The reaction Cu* + ZrCl4(g) → [1 Zr in Cu's place, with 3 Cl adsorbed]* + CuCl(g) at a top Cu atom (originally bonded to 1 O) on bare Cu2O(111) (1.24 nm² cell) was studied in r2SCAN+rVV10 (remark: not checked against measurements; a state may be metastable), where its conversion energy ΔE$_{conv}$ equals -1.41 eV.